one Ca atom on a free-standing pristine MoTe$_{2}$ monolayer with the trigonal prismatic 1H structure, at the transition state for passing through / r²SCAN+rVV10 / E$_{def}$ of the sheet 4.74 eV
single Y atom on free-standing ML 1H-MoS$_{2}$ with one empty S column, at the transition state for passing through / r²SCAN+rVV10 / E$_{def}$ of the sheet 5.30 eV
one Zr atom on free-standing monolayer 1H-NbS2 with one S vacancy in the upper face, at the transition state for passing through / rev-vdW-DF2 / E$_{def}$ of the sheet 3.45 eV
one Li atom on free-standing pristine monolayer 1H-MoSe2, at the transition state for passing through / r²SCAN+rVV10 / E$_{def}$ of the sheet 2.10 eV